Computed values

We ran r2SCAN with spin–orbit coupling on Na2SnO3 (C2/m) and found that its spin splitting of the valence band is 0.00 meV, its valence-band spin-splitting strength αv is 0.00 eV Å, its conduction-electron spin splitting is 0.00 meV and its coefficient α of the linear-in-k spin splitting in the conduction band is 0.00 eV Å.